formula  symmetry  case  method  E_surf [J/m^2]
TaAu5  P-62m  (10-10) surface plane, film thickness 17.1 Å  PET-OMAD-S (machine-learned potential)  1.5